crystal & space group & case & method & remark & result \\
\hline
ScZr3Os4(2 1 1) surface & Im-3m, cubic & - & PBEsol & - & specific surface energy 2.8 J/m^2 \\
GeNbSe & P4/nmm, tetragonal & - & r2SCAN & - & average interband ε2 from 800 to 2500 nm 11.0; mean absorption cross section per unit volume of a small sphere in water at wavelengths from 700 to 1350 nm 5.9 μm² per μm³; mean absorption cross section per unit volume of a small sphere in water at wavelengths from 400 to 700 nm 10.4 μm² per μm³ \\
Li3LaBi2Te2O12 & I41/acd & - & r2SCAN & - & E_f -1.9 eV per atom \\
ZrO(SeO3) & P212121, orthorhombic & - & HSE06 & - & calculated Eg (direct) 5.49 eV \\
HfTaNbON4 & Cmc21 & - & r2SCAN & - & E_f -1.8 eV per atom \\
TbNiSi2(1 3 1) surface & Cmcm, orthorhombic & no spin & r2SCAN & - & specific surface energy 1.5 J/m^2 \\
(NO)2(B2F7)(BF4) & C2, monoclinic & - & the Bethe-Salpeter equation for an X-ray absorption spectrum (on r2SCAN's bands) & at one of O's 2 sites & X-ray absorption cross section at the first maximum of the oxygen K edge from the Bethe–Salpeter equation 9.84 Mb \\
RbB2AsO6 & I-42d, tetragonal & - & r2SCAN & - & density ρ 3.88 g/cm^3; E_hull (compound itself excluded from the hull) 19 meV per atom; atomisation energy per atom 5.42 eV per atom \\
Bi2SnTe4 & R-3m & - & derived from perturbation theory for the dielectric response (r2SCAN) & - & maximum refractive index n over all polarization directions 5.81; average transverse effective charge of bismuth 6.84 e \\
Mn3Al2Si4 & Cmcm, orthorhombic & - & r2SCAN & - & shear modulus 117 GPa; E 271 GPa \\
Ni3CuZn4 & I4/mmm, tetragonal & - & r2SCAN & - & E_f -0.2 eV per atom \\
MoSBr & F-43m & - & r2SCAN & - & calculated energy gap 1.1 eV \\
Nb4C2NCl2 & P-3m1, trigonal & spin-orbit: if heavy & isotropic Eliashberg theory in r2SCAN & - & Tc (isotropic Migdal–Eliashberg) 17.6 K \\
lepidocrocite-type vanadium oxyhydroxide & Cmc21, orthorhombic & - & r2SCAN+rVV10 & - & shear modulus 47 GPa; E 119 GPa \\
Hg2TeI2 & P212121, orthorhombic & - & r2SCAN+rVV10 & - & E_f -0.3 eV per atom \\
BeCdZn2P4(0 0 1) surface & P21, monoclinic & - & r2SCAN & - & ionization potential (IP) 4.6 eV \\
Co7O8 & P1, triclinic & - & r2SCAN+U & the magnetic order is undecided & total magnetic moment per atom 0.0 Bohr magnetons per atom \\
La6YCd & P-6 & - & r2SCAN & - & V/N 35 Å^3/atom \\
ordered Ga0.5Al0.5N & Pmn21, orthorhombic & - & r2SCAN+rVV10 & - & E_f -1.2 eV per atom \\
hafnium disulfide & P63/mmc, hexagonal & - & r2SCAN+D4 & - & total magnetic moment per atom 0.0 Bohr magnetons per atom \\
LiAl3Si6 & Cmmm, orthorhombic & - & r2SCAN & - & shear modulus 50 GPa; E 126 GPa \\
Ag2MgSnTe4 & I-4, tetragonal & temperature: 900, bands: hse06, carriers: electrons, doping: 19 & strained cells' levels (r2SCAN, without spin-orbit coupling) & - & conduction-band deformation potential 3.9 eV \\
P4O6Se(1 0 0) surface & P21/c, monoclinic & - & r2SCAN+rVV10 & - & specific surface energy 0.1 J/m^2 \\
HfSnO3 & R3m, rhombohedral & - & HSE06 & - & calculated Eg (direct) 3.76 eV; bandgap calculated with spin–orbit coupling (SOC) 3.74 eV; density ρ 7.96 g/cm^3; E_hull (compound itself excluded from the hull) 147 meV per atom \\